We ran r2SCAN+rVV10 on MgIn₄Bi₃ (P-1) and found that its DOS(EF) (with SOC) is 0.37 per eV per atom.